DFT results

HgZn3Te4 in Pmn21, electron self-trapping; r2SCAN+rVV10 (remark: no self-trapped carrier was found); polaron stabilization energy 0.00 eV
BaY2NiO5 in Immm; r2SCAN+U; enthalpy of formation -3.1 eV per atom
BaHf(BO3)2 in R-3c, F_O; r2SCAN with HSE06 band edges (remark: further charges may be stable); (+/-) CTL above the VBM 4.77 eV; (+/-) CTL below the CBM 1.83 eV
NASICON-type MnTi4(PO4)6; r2SCAN+U; closest P–O contact distance 1.51 Å; closest Ti–O contact distance 1.87 Å; closest Mn–O contact distance 2.24 Å
CaZn3O4 in Cm, V_Ca, in the growth limit that most favours this defect; r2SCAN with HSE06 band edges (remark: further charges may be stable); formation energy for EF in the middle of the band gap 3.00 eV
BiRu2O7 in I212121, (011) surface, terminated by half a layer of O, with O, pattern: 2 of 2 that end so beneath; r²SCAN; mean surface energy γ 0.67 J/m^2; mean tensile surface stress τ (in-plane average) 0.3 N/m
SrGa2O4 in P21, Ga_Sr, Wyckoff position 2a (0.2, 0, 0.04); r2SCAN with HSE06 band edges; no. of unpaired e⁻ (charge +1) 0.00; no. of unpaired e⁻ (charge 0) 1; no. of unpaired e⁻ (charge -1) 0.00
LiTaO2 in P63/mmc, Cl_O; DD-RSH-CAM (remark: further charges may be stable); (+/0) CTL above the VBM 2.18 eV; (+/0) CTL below the CBM 0.77 eV; (0/-) CTL above the VBM 2.31 eV; (0/-) CTL below the CBM 0.64 eV
KBiS2 in R-3m, S_i; r2SCAN+rVV10 with HSE06 band edges (remark: further charges may be stable); ZPL of the conduction-band-to-defect transition (initial charge state +2) 1.34 eV; reorganisation energy λ for electron capture by a centre of charge +2 1.52 eV
antifluorite Be2C, B_C; r2SCAN with HSE06 band edges; (0/-) CTL above the VBM 0.05 eV; (0/-) CTL below the CBM 1.86 eV
2H-WSe2 in P63/mmc, Ta_W-H_i associate; HSE; defect magnetic moment μ in the q = 0 state 0 μ_B
BiOSe in I4/mmm, neutral V_Se, Se-rich regime; r²SCAN; formation enthalpy 0.4 eV